DFT results

Task: estimate the r2SCAN result for Si at the Σ3 (112) coherent twin (symmetric tilt about [1-10]) in bcc Mo (substituting for Mo, 1.37 solute atoms per nm²).
Answer: shortest Si-Mo distance 2.65 Å, Bader charge of the Si solute -0.58 e and expansion normal to the boundary, relative to the clean one -0.04 Å

Task: estimate the r2SCAN result for the C11b MoSi2 (112)[1-10] symmetric tilt GB with Si on Mo sites (2.44 solute atoms per nm²).
Answer: shortest Si-Mo distance 2.41 Å, shortest Si-Si distance 2.46 Å and expansion normal to the boundary, relative to the clean one 0.18 Å